DFT results

At the DFT-r2SCAN level, Fe2Pt2NiPd (P1) (remark: doubtful: it includes the strain energy of another functional's geometry) shows an energy of mixing ΔE_mix (reference states: FePtNi and FePtPd, both in space group Cm) of 17.51 meV/atom.
At the DFT-r2SCAN level, Fe4Pt4NiPd3 (P1) (remark: doubtful: it includes the strain energy of another functional's geometry) shows an energy of mixing ΔE_mix (reference states: FePtNi and FePtPd, both in space group Cm) of 24.13 meV/atom.